We ran r²SCAN on C on Ga's site with added H near the interface of Si3N4 on the polar faces of GaN (3.7 Å into the GaN from interface 1, the Ga face, (0001), of GaN against Si3N4) (remark: one site in one model; shallow levels aren't counted; the passivant doesn't stay bonded at the defect) and found that its stable charge state at the VBM of GaN is 2 e and its charge state with the lowest formation energy for E_F at the CBM of GaN is 0.00 e.
We ran PBE0-D3(BJ) on r2SCAN+rVV10 geometries on the reaction Si-C + H2S → Si-SH + H-C of one molecule with one Si-C bond in organosilicate glass (SiCOH) with CH2 as a quarter of its bridges (modelled as Si32C16O48H32) (at one 1.85 Å bond picked as typical, with the attacked Si bonded to 2 O and 2 C, and the leaving C to 2 H and 2 Si at angles of 110°, 110° and 111° to the bond) (remark: the same calculation in r2SCAN+rVV10 missed its lab check on reaction energies; the glass is a bond-switching model) and found that its Δ_rE relative to the infinitely separated molecule and glass, negative if exoergic is 0.27 eV.
When zinc in an interstitial position in beta-silicon nitride (charge-neutral) is calculated with r²SCAN (remark: rough, as an atom is too loosely held to be harmonic), the smallest eigenvalue of the on-site force-constant matrix of Zn is 0.7 eV/Å², the intermediate principal on-site spring constant k_mid of zinc is 6.9 eV/Å² and the on-site IFC of Zn (stiffest axis) is 6.9 eV/Å².
When an O atom (bonded to 4 Zn; 2.82 Å from the defect) (the lower in coupling of 2 such) at interstitial H (charge -1; as H on metal; nearest metals Zn at 1.8 Å, In at 2.0 Å, Zn at 2.8 Å, Zn at 3.0 Å and In at 3.0 Å) in a-InZnO (In:Zn = 1:2) is calculated with r²SCAN (remark: such values missed their lab check; a learned potential made the glass; usually not the lowest form at this charge), the ¹⁷O C_Q is -2.68 MHz and the asymmetry η_Q of the quadrupole coupling tensor is 0.62.
When the etch step (*Ge)(*GeH)2Ge• + HF(g) → (*Ge)(*GeH)2GeF + H(g) (the dangling bond taking F from HF) on Ge(110), with one H on each top Ge atom (1.36 nm² cell) is calculated with RPBE//r2SCAN+rVV10 (remark: not checked against measurements), the net reaction energy including product desorption, relative to the separated reactants is 1.29 eV.
When δ-Ni2Si(100), Ni termination, with B in a subsurface interstitial site (axis order b < a < c, 1.9 nm⁻² of B, most stable site (depth ≤ 2.15 Å)) is calculated with rev-vdW-DF2 (remark: this method missed its lab check on pure metals), the ΔE vs. B(ads) is -0.55 eV.
When the reaction H2* → 2 H* on Al-terminated θ-CuAl2(001) precovered with 21.9 H per nm² (in-plane cell area 1.46 nm²) is calculated with RPBE//rev-vdW-DF2 (remark: the surface itself rearranges; the layer rearranges into a higher form than its reference, and a lower one may exist), the reverse activation barrier from the separately adsorbed products is 0.69 eV, the apparent activation energy relative to the gas-phase reactant is 1.64 eV and the transition-state energy relative to that on the clean surface, both referenced to the gas phase is 0.89 eV.
When Ir impurity in tetragonal tungsten disilicide (WSi2) in I4/mmm (rich limits from the elemental reference phases or the onset of spontaneous vacancy formation, neglecting secondary compound phases) is calculated with RPBE on r2SCAN geometries (remark: the same calculation in r2SCAN missed its lab check; may not be converged with the cell's size; this route is in doubt), the activation energy for W-vacancy-mediated diffusion at equilibrium under W-rich conditions, referenced to the most stable site is 8.77 eV, the equilibrium E_a for Si-vacancy-assisted diffusion from the ground-state site, W-rich is 2.46 eV, the equilibrium E_a for W-vacancy-assisted diffusion from the ground-state site, Si-rich is 7.86 eV and the activation energy for Si-vacancy-mediated diffusion at equilibrium under Si-rich conditions, referenced to the most stable site is 4.28 eV.